With r2SCAN+rVV10, we obtain for the band of the bend of SiH bonded to three Si (the lower in wavenumber of 2 such; one mode per cell) at the reacting site after the step BH3(g) → BH2* + H* (at the two atoms of one dimer (bare Si and bare Si)) on clean Si(001)-2×1 (2.4 nm² cell) (remark: not checked against measurements; this method's intensities are noisy on Si and Ge, and weak ones by twofold or more; the product may have lower forms) an integrated IR absorption intensity per cell, polarised along the surface normal of 0.4 km/mol.
Calculations on the band of the bend of OH bonded to Si (mixed with the Si-O stretch of OH bonded to Si; umbrella of SiH3 bonded to O; the 2nd highest in wavenumber of 3 such; one mode per cell) at the reacting site after the step O-H* + SiH3(NiPr2) → O-SiH3* + HNiPr2 on amorphous SiO2 with 4.1 OH per nm² (1.5 nm² cell) with GGA-PBEsol (remark: not checked against measurements; one small patch, and a learned potential made the glass; the product may have lower forms) yield an integrated IR absorption intensity per cell, polarised along the surface normal of 120 km/mol.